diiron carbide (Fe2C) (space group I4/mcm) by MS1 => density of states within about 0.2 eV of the Fermi level 0.520 states/eV per atom, spin polarisation near the Fermi level -47.89 %, largest spin moment on one atom 2.112 μB
Ni4Ag5 (space group I4/mmm) by PBEsol => density of states within about 0.2 eV of the Fermi level 0.955 states/eV per atom, spin polarisation near the Fermi level -51.66 %, shear modulus (Hill average) 50.43 GPa, Young's modulus (Hill average) 135.9 GPa, elastic constant C11 220.1 GPa, elastic constant C12 87.66 GPa
In3Al2N4As (space group Imm2), ε_biax = +0.8% in the (001) plane by PBEsol => density of states within about 0.2 eV of the Fermi level 0.082 states/eV per atom, energy relative to the unstrained cell 0.716 meV/atom, mean in-plane stress, positive in tension 1.056 GPa
Ir2Ge3 (space group C2/c), same cell size and shape as Co2Ge3 by optB88-vdW => density of states within about 0.2 eV of the Fermi level 0.270 states/eV per atom
PtO2F (space group C222_1) by PBEsol => density of states within about 0.2 eV of the Fermi level 0.725 states/eV per atom, shear modulus (Hill average) 12.74 GPa, Young's modulus (Hill average) 31.10 GPa, Poisson's ratio (Hill average) 0.221, longitudinal speed of sound in a polycrystal 2.178 km/s, transverse speed of sound in a polycrystal 1.304 km/s
La6FeCoSn2 (space group I4mm), uniaxial strain ε = -2% along [100] by optB88-vdW => density of states within about 0.2 eV of the Fermi level 0.672 states/eV per atom
Cd4SnSe5 (space group R-3m), on the lattice of Cd4SnS5 by TPSS => density of states within about 0.2 eV of the Fermi level 0.115 states/eV per atom
Ta4FeCu3 (space group P4/mmm), on the lattice of Zr4FeCu3 by optB88-vdW => density of states within about 0.2 eV of the Fermi level 0.815 states/eV per atom, spin polarisation near the Fermi level 21.09 %, largest spin moment on one atom 1.659 μB
NiV2Ge2 (space group C2/m) by AM05 (remark: doubtful: the average over energy may be far from the value at the Fermi level itself, and can even change the other way) => density of states within about 0.2 eV of the Fermi level 0.747 states/eV per atom
IrSn2 (space group Fm-3m), +1.5% biaxial strain in the (110) plane, other dimensions held by HSE06 => density of states within about 0.2 eV of the Fermi level 0.364 states/eV per atom, mean Fermi velocity 8.694 10⁵ m/s
SbTe (space group Fm-3m) by v2-sregTM => density of states within about 0.2 eV of the Fermi level 0.660 states/eV per atom, mean Fermi velocity 13.21 10⁵ m/s
VWMoSe6 (space group P3m1), same cell size and shape as NbWMoSe6 by r2SCAN+rVV10 => density of states within about 0.2 eV of the Fermi level 0.098 states/eV per atom, spin polarisation near the Fermi level 0.91 %, shear modulus (Hill average) 30.06 GPa, Young's modulus (Hill average) 73.16 GPa, elastic constant C11 159.4 GPa, elastic constant C12 38.86 GPa
Re3Ir (space group Pm-3m), -1% biaxial strain in the (001) plane by LDA => density of states within about 0.2 eV of the Fermi level 0.720 states/eV per atom, mean Fermi velocity 5.685 10⁵ m/s
B5PBi2Sb2 (space group Imm2) by PBEsol => density of states within about 0.2 eV of the Fermi level 0.035 states/eV per atom
ordered Cd0.4Zn0.6S0.6Se0.4 (space group R-3m) by PBEsol => density of states within about 0.2 eV of the Fermi level 0.216 states/eV per atom
Hf6NiBi2 (space group P-62m) by PBEsol => density of states within about 0.2 eV of the Fermi level 0.600 states/eV per atom